DFT results

Formula	Symmetry	Case	Method	Remark	Result
platinum cobalt oxide	R-3m, no. 166	delafossite structure, in shear on (0001) along [01-10], other stresses relaxed	r2SCAN	-	elastic strain energy per atom at a shear strain of 38.5% 458.8 meV atom⁻¹; elastic strain energy per atom at a shear strain of 42% 520.1 meV atom⁻¹
Au adatom on V(110)	-	-	transition-state theory on RPBE with PBEsol's prefactor	the same calculation in r2SCAN+rVV10 missed its lab check on barriers; the slab's magnetism may be an artefact	jump rate per path along the easiest diffusion direction at 25 °C 4e+07 s⁻¹; jump rate per path along the easiest diffusion direction at 100 °C 3e+08 s⁻¹; jump rate per path along the easiest diffusion direction at 250 °C 3.1e+09 s⁻¹; jump rate per path along the easiest diffusion direction at 400 °C 1.1e+10 s⁻¹
amorphous indium gallium oxide with an atomic In:Ga ratio of 3:1	-	O atom (of a hydroxyl; neighbours Ga at 1.99 Å (which has 6 O), In at 2.13 Å (4 O); H at 0.987 Å; 0.99 Å from the defect) at interstitial H (charge -1; as a hydroxyl; nearest metals Ga at 2.7 Å, Ga at 2.7 Å, In at 2.8 Å, In at 2.8 Å and Ga at 3.2 Å)	HSE06 ΔSCF on r²SCAN geometries	a learned potential made the glass; metals trap two of the electrons, and in HSE06 such forms are almost never as stable as charge +1; includes a lasting rearrangement of the glass; without the cell's charged background, about 0.2 eV higher per unit of positive charge	O 1s XPS binding energy shift vs. the mean over O atoms in the defect-free film 0.27 eV
HfO2:Ca (Pca2₁, 6.25% cation-site substitution, 3.12% of O sites vacant for charge balance)	-	(001)-oriented film at 0% epitaxial strain, biaxial, one Hf30Ca2O62 special quasirandom structure, uniform switching through the t-phase	r²SCAN+rVV10	this method missed its lab check; the tetragonal structure is distorted; real films switch at far lower fields	Ec (intrinsic, max. path slope, forward) 16.1 MV/cm; intrinsic coercive field for backward switching, from the steepest slope of the energy path 10.2 MV/cm
fluorinated monoclinic HfO2(-111), with 18.3 F per nm²	-	etch step HCl(g) → Cl (on 1 Hf) + H (on 1 O), with the surface's Hf-F and Hf-F formed, and O-Hf and Hf-F parted (HCl splitting its H-Cl bond, starting over Hf and O), 1.31 nm² cell	r²SCAN+rVV10	not checked against measurements; the surface is metastable, as it has a lower form	energy of adsorption before the reaction step (negative if bound) -0.40 eV; reaction energy relative to the separated reactants 0.55 eV
the reaction Ta(NH)I4* → Ta(NH)I3* + I* on N-terminated ε-TaN(10-11)	-	-	harmonic transition-state theory on r²SCAN+rVV10//rev-vdW-DF2	the same calculation in rev-vdW-DF2 missed its lab check on barriers; a pose with a barely broken bond is lower	base-10 logarithm of the per-site reverse rate constant in s⁻¹ at 300 °C and unit coverages 8.5
N_O defect in amorphous InGaZnO4 with a low mass density of 4.75 g cm⁻³	-	O site with d(O–Ga) = 1.84 Å and d(O–In) = 2.04, 2.11 Å in the defect-free cell	HISS	a learned potential made the glass; not checked against measurements, and a related check on crystals missed; one site in one model	(-/+) defect level below the bottom of the conduction band 0.81 eV; (-/+) defect level above the top of the valence band 2.56 eV
amorphous SiO2 with an areal OH density of 4.1 groups/nm²	-	reaction O-H* + SiH3(NiPr2) → O-SiH3* + HNiPr2 (first ligand exchange), 1.45 nm² surface cell	ωB97M-V//r²SCAN+rVV10	r2SCAN+rVV10 missed its lab check on barriers; one patch of a glass that a learned potential made; the reference surface relaxed to a lower form	activation energy (largest minimum-to-saddle rise) 0.17 eV; reverse activation barrier, largest minimum-to-saddle rise 0.36 eV
amorphous Si28B6P4O75 (BPSG, 3 B : 2 P : 14 Si)	-	reaction P-O + H2S → P-SH + H-O of one molecule with one P-O bond, for cleavage of one typical 1.56 Å bond between the P under attack (bound to 4 O) and the departing O (bound to 1 P and 1 Si, bond angle 134°)	r²SCAN+rVV10	the glass is a bond-switching model	zero-point contribution to the precursor-state energy (referenced to the gas-phase molecule and pristine glass) 0.11 eV; change in zero-point energy on reaction (from the free molecule and the empty glass) 0.14 eV
Al2O3/In0.5Ga0.5As(001) with the substrate ending in a cation plane	-	Al atom (bonded to 4 O at 1.69 to 1.97 Å; 2.8 Å from the defect's centre; 3.4 Å into the amorphous Al2O3 from the interface) at an O vacancy (charge +2; 0.8 Å into the amorphous Al2O3 from the interface) in a stack	PBEsol ΔSCF on HSE06 geometries	atoms' shifts narrowly missed their lab check; one small model of the interface; the alloy is an ordered stand-in; atoms move off their sites; the frozen core made Al's shifts 12% off in test molecules	EB − ⟨EB⟩ for Al 2p (average taken inside the amorphous Al2O3 without the defect) 0.76 eV; ΔE_init(Al 2p) relative to the mean binding energy inside defect-free a-Al2O3 0.72 eV; Al 2p CLS, screening part (ref. mean line inside defect-free a-Al2O3) 0.04 eV
gallium nitride	-	Li–Zn complex (Li_{Ga}–Zn_{Ga}), total magnetic moment 1 μB for q = -2 and 0 μB for q = -3	HISS	the pair isn't bound at some charges; this method missed its lab check	(3-/2-) defect level above the top of the valence band 2.46 eV; (3-/2-) defect level below the bottom of the conduction band 1.60 eV
amorphous Ga-Zn oxide (Ga:Zn = 1:1)	-	O atom (neighbours Ga at 1.88 Å (which has 5 O), Zn at 1.91 Å (4 O), Zn at 1.98 Å (5 O), Zn at 2.34 Å (5 O)), defect-free, quenched sample 4, 1 eV broadening, energy scale calibrated to ZnO's measured peak	r²SCAN with half a core hole	not checked against measurements; a learned potential made the glass	X-ray absorption cross-section σ at O K-edge peak 1 of 3 1.10 Mb; cross section at the 2nd of 3 maxima in the O K-edge NEXAFS 1.09 Mb; O K-edge absorption cross section at the 3rd of 3 peaks 0.73 Mb